Crystal & System & Method & Remark & Result \\
\hline
AlN (aluminum nitride) & Al-site Os (Os_{Al}), charge +3, spin 1, about C3v symmetry, nucleus: Al with 4 N at 1.86 to 2.01 Å, 3.23 Å from the atom with the most spin, mean of 3 alike & r2SCAN on HSE06 geometries & - & ²⁷Al nuclear quadrupole coupling constant (NQCC) 11.1 MHz; Voronoi atomic spin population ρ 0.013 electrons \\
sapphire (alumina) & F–Ca defect pair (F_{O}–Ca_{Al}), charge -1, spin 1/2, about C1 symmetry, nucleus: Al with 5 O at 1.81 to 2.04 Å, 2.72 Å from the atom with the most spin & DFT-HSE06 & this charge is never the stable one & ²⁷Al nuclear quadrupole coupling constant (NQCC) -5.06 MHz; asymmetry parameter η 0.25; Voronoi atomic spin population ρ 0.080 electrons; spin-up minus spin-down s occupation in the atom's PAW sphere 0.014 electrons; p contribution to the site's PAW-sphere spin magnetisation 0.016 electrons; d contribution to the site's PAW-sphere spin magnetisation 0.007 electrons \\